According to DD-RSH-CAM, the Ag_Ba defect in rhombohedral barium titanium oxide (R3m) has a nearest-neighbour distance d_NN of Ag (neighbour: O), charge +1 of 1.98 angstrom, an off-center displacement of Ag (charge state +1) of 1.40 angstrom, a nearest-neighbour distance d_NN of Ag (neighbour: O), charge -1 of 2.62 angstrom and an off-center displacement of Ag (charge state -1) of 0.21 angstrom.